{"formula": "Rb2AgSc3F12", "sg": "R-3m", "xc": "r²SCAN + spin-orbit coupling", "spin splitting ΔEVB [meV]": 0.00, "spin-splitting parameter α of the valence band [eV Å]": 0.00, "CB spin splitting [meV]": 0.00, "conduction band spin splitting parameter αc [eV Å]": 0.00}
{"formula": "RbCaCuCl4", "sg": "P2_1/m", "xc": "r²SCAN+rVV10", "VB1–VB2 splitting [eV]": 0.04}
{"formula": "LaPtZn2Al", "sg": "Imm2", "xc": "r2SCAN", "electronic density of states at the Fermi level N(EF) [per eV per atom]": 0.59}
{"formula": "LaCoTeO6", "sg": "P312", "xc": "r²SCAN+U", "principal EFG component Vzz at the La site [×10²¹ V/m²]": -15.7, "EFG asymmetry parameter η at the La site": 0.00, "magnitude of CQ(La) [MHz]": 78.4, "highest nuclear quadrupole resonance frequency of lanthanum [MHz]": 16.8, "principal EFG component Vzz at the Co site [×10²¹ V/m²]": 0.48, "EFG asymmetry parameter η at the Co site": 0.00}
{"formula": "Cs2LiAlP2", "sg": "Ibam", "xc": "r²SCAN+rVV10", "mean atoms-in-molecules (AIM) basin volume for Cs [Å^3]": 36.0, "mean atoms-in-molecules (AIM) basin volume for Li [Å^3]": 3.9, "mean atoms-in-molecules (AIM) basin volume for Al [Å^3]": 6.5, "mean atoms-in-molecules (AIM) basin volume for P [Å^3]": 38.6}
{"formula": "CrN", "sg": "Cmcm", "xc": "r²SCAN shifted to the HSE06 gap", "computed absorption onset relative to the band gap [eV]": 0.06, "photon energy at which the direct absorption coefficient reaches 10 μm⁻¹ [eV]": 2.57, "direct contribution to the absorption coefficient at 589 nm [per μm]": 0.00, "limiting efficiency of a 0.5-micrometre-thick solar cell based on the direct absorption spectrum [%]": 12.1}
{"formula": "FrAmPo2", "sg": "R-3m", "xc": "r²SCAN+rVV10", "electronic density of states at the Fermi level N(EF) [per eV per atom]": 0.84}
{"formula": "Na2AcAlH8", "sg": "P2/m", "xc": "r2SCAN", "E above hull [meV/atom]": 52, "cohesive energy of the solid [eV/atom]": 2.67, "density [g/cm3]": 3.67, "ΔEf with SOC [eV/atom]": -0.341}